orthorhombic (Pca2_1) Hf0.5Zr0.5O2(001) ferroelectric capacitor with Ti-terminated TiN(111) electrodes at zero bias, thickness 8 cation planes, ordered alloy, NaCl-type TiN strained to the film, abrupt single-domain model, cubic fluorite as the polarization reference, top interface with 1/6 additional O per outermost cation, polarization down (away from the top) / r2SCAN+rVV10 (remark: the same calculation in HSE06 missed its lab check; the film became distorted at an interface) / electron Schottky barrier height with polarization pointing away from the interface 0.80 eV / electron Schottky barrier height with polarization pointing toward the interface 0.52 eV / depth of the valence-band maximum below the electrode Fermi level (P away from the interface) 3.79 eV / p-type Schottky barrier with polarisation pointing towards the interface 4.06 eV
a shorted capacitor of polar (Pca21) ZrO2 (001) between Hf-ended HfN(111) electrodes, 8 cation planes thick, rock-salt HfN strained to fit the film, abrupt single-domain model, polarization counted from cubic fluorite / LDA on r2SCAN+rVV10 geometries (remark: the same calculation in HSE06 missed its lab check; a band edge is near the Fermi level in r2SCAN+rVV10, so carriers may spill into the film) / electron Schottky barrier height with polarization pointing away from the interface 0.74 eV / electron Schottky barrier height with polarization pointing toward the interface 0.18 eV / depth of the valence-band maximum below the electrode Fermi level (P away from the interface) 3.07 eV / p-type Schottky barrier with polarisation pointing towards the interface 3.63 eV
wurtzite-phase AlN (0001) layer between two grounded Ti (0001) contacts, 8 cation planes thick, hcp Ti strained to fit the film, single domain / TASK on r2SCAN+rVV10 geometries (remark: the same calculation in HSE06 missed its lab check; the electrode is strained by up to 5.9%; an interface reacted) / electron Schottky barrier height with polarization pointing away from the interface 2.82 eV / electron Schottky barrier height with polarization pointing toward the interface 4.12 eV / depth of the valence-band maximum below the electrode Fermi level (P away from the interface) 3.23 eV / p-type Schottky barrier with polarisation pointing towards the interface 1.92 eV
short-circuited Pt/BaTiO3/Pt heterostructure (tetragonal P4mm film, all layers (001)-oriented), 21 cation planes thick, ending in BaO, fcc Pt strained to fit the film, abrupt single-domain model / PBEsol with a finer k-mesh on r2SCAN+rVV10 geometries (remark: the same calculation in HSE06 missed its lab check) / electron Schottky barrier height with polarization pointing away from the interface 0.48 eV / electron Schottky barrier height with polarization pointing toward the interface 0.92 eV / depth of the valence-band maximum below the electrode Fermi level (P away from the interface) 1.35 eV / p-type Schottky barrier with polarisation pointing towards the interface 0.91 eV
short-circuited W(110)/Hf0.5Zr0.5O2(001)/W(110) capacitor with a polar Pca2_1 film, 6 cation monolayers, no alloy disorder, single-domain state, abrupt contacts to bcc W strained onto the film, P defined relative to centrosymmetric cubic fluorite / PBEsol with a finer k-mesh on r2SCAN+rVV10 geometries (remark: the same calculation in HSE06 missed its lab check; the film is so thin that its interfaces distort its middle) / electron Schottky barrier height with polarization pointing away from the interface 1.35 eV / electron Schottky barrier height with polarization pointing toward the interface 1.57 eV / depth of the valence-band maximum below the electrode Fermi level (P away from the interface) 2.73 eV / p-type Schottky barrier with polarisation pointing towards the interface 2.51 eV
a shorted capacitor of wurtzite AlN (0001) between N-ended TiN(111) electrodes, 8 cation planes thick, rock-salt TiN strained to fit the film, abrupt single-domain model / TASK on r2SCAN+rVV10 geometries (remark: the same calculation in HSE06 missed its lab check; an electrode reconstructed; sensitive to the k-mesh) / electron Schottky barrier height with polarization pointing away from the interface 3.39 eV / electron Schottky barrier height with polarization pointing toward the interface 3.90 eV / depth of the valence-band maximum below the electrode Fermi level (P away from the interface) 2.63 eV / p-type Schottky barrier with polarisation pointing towards the interface 2.12 eV
a shorted capacitor of polar (Pca21) Hf0.5Zr0.5O2 (001) between Mo(110) electrodes, 8 cation planes thick, ordered alloy, bcc Mo strained to fit the film, abrupt single-domain model, polarization counted from cubic fluorite, with W in place of all the outermost cations and 1 O added for each outermost cation at its top interface, polarized toward the top interface / r2SCAN+rVV10 (remark: the same calculation in HSE06 missed its lab check) / electron Schottky barrier height with polarization pointing away from the interface 1.67 eV / electron Schottky barrier height with polarization pointing toward the interface 1.42 eV / depth of the valence-band maximum below the electrode Fermi level (P away from the interface) 2.94 eV / p-type Schottky barrier with polarisation pointing towards the interface 3.20 eV
short-circuited Pt(111)/HfO2(001)/Pt(111) capacitor with a polar Pca2_1 film, 8 cation layers thick, fcc Pt strained to match the film, abrupt interfaces, single domain, polarization referenced to cubic fluorite / PBEsol with a finer k-mesh on r2SCAN+rVV10 geometries (remark: the same calculation in HSE06 missed its lab check; the electrode is strained by up to 6.2%; an electrode reconstructed) / electron Schottky barrier height with polarization pointing away from the interface 2.74 eV / electron Schottky barrier height with polarization pointing toward the interface 2.96 eV / depth of the valence-band maximum below the electrode Fermi level (P away from the interface) 1.66 eV / p-type Schottky barrier with polarisation pointing towards the interface 1.44 eV
a shorted capacitor of wurtzite Al0.75Sc0.25N (0001) between Co(0001) electrodes, 8 cation planes thick, ordered alloy with zigzag chains of the rarer cation, hcp Co strained to fit the film, abrupt single-domain model / PBEsol on r2SCAN+rVV10 geometries (remark: the same calculation in HSE06 missed its lab check; an electrode reconstructed) / electron Schottky barrier height with polarization pointing away from the interface 1.68 eV / electron Schottky barrier height with polarization pointing toward the interface 1.95 eV / depth of the valence-band maximum below the electrode Fermi level (P away from the interface) 1.93 eV / p-type Schottky barrier with polarisation pointing towards the interface 1.66 eV
a shorted capacitor of monoclinic (P21/c) Hf0.5Zr0.5O2 (001) between Ru(0001) electrodes, 8 cation planes thick, ordered alloy, clamped to the polar phase's lattice, twofold axis a along the polar phase's long axis, hcp Ru strained to fit the film, abrupt single-domain model / HSE06 band edges on the r2SCAN+rVV10 line-up (remark: this method missed its lab check; the electrode is strained by up to 5.9%) / n-type Schottky barrier height ΦBn (mean of the two interfaces) 1.65 eV / (Φp,top + Φp,bottom)/2 3.80 eV
a shorted capacitor of wurtzite Zn0.67Mg0.33O (0001) between Ti-ended TiN(111) electrodes, 8 cation planes thick, ordered alloy with zigzag chains of the rarer cation, rock-salt TiN strained to fit the film, single domain / HSE06 band edges on the r2SCAN+rVV10 line-up (remark: this method missed its lab check; the electrode is strained by up to 6.1%; an interface reacted; carriers spilled into the film in r2SCAN+rVV10, so barriers and fields reflect a pinned band edge, not the interface) / electron Schottky barrier height with polarization pointing away from the interface -0.82 eV / electron Schottky barrier height with polarization pointing toward the interface 0.79 eV / depth of the valence-band maximum below the electrode Fermi level (P away from the interface) 4.25 eV / p-type Schottky barrier with polarisation pointing towards the interface 2.64 eV
orthorhombic (Pca2_1) ZrO2(001) ferroelectric capacitor with Mo-terminated MoN(0001) electrodes at zero bias, 8 cation layers, mismatch taken up by straining the NiAs-type MoN, abrupt interfaces, no domain walls, P = 0 taken at cubic fluorite / TASK on r2SCAN+rVV10 geometries (remark: the same calculation in HSE06 missed its lab check; the electrode is strained by up to 7.6%) / electron Schottky barrier height with polarization pointing away from the interface 1.48 eV / electron Schottky barrier height with polarization pointing toward the interface 2.25 eV / depth of the valence-band maximum below the electrode Fermi level (P away from the interface) 3.63 eV / p-type Schottky barrier with polarisation pointing towards the interface 2.87 eV